Simulation summary

Task: estimate the DFT (PBEsol) result for Na2ScTiO4 [P2/m] ((001) plane strained biaxially by +2.4%).
Answer: mean density of states in a window of roughly ±0.2 eV centred on EF 0.387 states/eV per atom, spin polarization P close to the Fermi level 90.75 %, maximum atom-resolved spin moment 0.760 μ_B, strain energy 10.90 meV/atom and half-trace of the in-plane stress tensor (compression negative) 6.559 GPa

Q: What does r2SCAN+rVV10 give for Ta6PtAl [Pm-3]?
A: The mean density of states in a window of roughly ±0.2 eV centred on EF is 1.084 states/eV per atom.

Q: What does MS-B86bl give for MnRu2Li [Fm-3m] (remark: not the ground state)?
A: The mean density of states in a window of roughly ±0.2 eV centred on EF is 1.153 states/eV per atom, the average band velocity magnitude at EF is 3.466 10⁵ m/s, the spin polarization P close to the Fermi level is 21.69 % and the maximum atom-resolved spin moment is 2.544 μ_B.

Task: estimate the r2SCAN meta-GGA result for CuCN2 [R-3m].
Answer: mean density of states in a window of roughly ±0.2 eV centred on EF 0.483 states/eV per atom and average band velocity magnitude at EF 3.927 10⁵ m/s

Task: estimate the v2-sregTM result for Zr2PdSi2 [Immm] (pressure: 1.5 GPa).
Answer: mean density of states in a window of roughly ±0.2 eV centred on EF 0.609 states/eV per atom

Q: What does r2SCAN meta-GGA give for Zr2PbB [R-3m] (lattice fixed to that of Zr2GaB)?
A: The mean density of states in a window of roughly ±0.2 eV centred on EF is 0.328 states/eV per atom.

Q: What does DFT (PBEsol) give for ZrNi2Si2 [I4/mmm] ((001) plane strained biaxially by +2%)?
A: The mean density of states in a window of roughly ±0.2 eV centred on EF is 0.538 states/eV per atom, the strain energy is 7.572 meV/atom and the half-trace of the in-plane stress tensor (compression negative) is 4.470 GPa.

Task: estimate the r2SCAN+D3(BJ) result for Ti4Mo3 [Cm] (pressure: 5 GPa).
Answer: mean density of states in a window of roughly ±0.2 eV centred on EF 1.066 states/eV per atom